{"formula": "triclinic C13H14N6O3", "sg": "P-1, #2", "xc": "r2SCAN+rVV10 shifted to the HSE06 gap", "zero-frequency electronic refractive index": 1.71, "high-frequency dielectric constant ε∞": 2.93, "real refractive index (589 nm)": 1.75, "double refraction at long wavelengths": 0.249, "birefringence at 589 nm": 0.274, "constringence": 25}
{"formula": "monoclinic CuFe3P4O16", "sg": "Pm, #6", "xc": "r2SCAN+U", "copper electric field gradient (Vzz) [×10²¹ V/m²]": 4.25, "quadrupole asymmetry parameter for copper": 0.57, "Cu NQCC (absolute value) [MHz]": 22.6, "highest nuclear quadrupole resonance frequency of copper [MHz]": 11.9}
{"formula": "hexagonal V4CP2", "sg": "P-62m, #189", "xc": "r²SCAN", "3d-projected local density of states at the Fermi level per eV per vanadium atom": 1.09, "2p-projected local density of states at the Fermi level per eV per carbon atom": 0.084, "3p-projected local density of states at the Fermi level per eV per phosphorus atom": 0.078}
{"formula": "rhombohedral CuPt2La", "sg": "R-3m, #166", "xc": "r²SCAN", "real part of the dielectric constant at a wavelength of 633 nm": -2.6, "imaginary part of the dielectric function at 633 nm": 22}